First-principles data

| formula | space group | theory | volume [Å³ per atom] |
|---|---|---|---|
| tetragonal AgAuIn2Te4 | I-4 | r2SCAN meta-GGA | 33.6 |